First-principles data

At the r2SCAN level, an ordered alloy formed by replacing 1 out of every 16 Cu atoms with Rh in Cu in Fm-3m, No. 225 (neutral Cu15Rh cell of symmetry Im-3m) (remark: good to about 1 Å³) shows a ΔV per Rh atom vs. the undoped host of 2.9 Å3.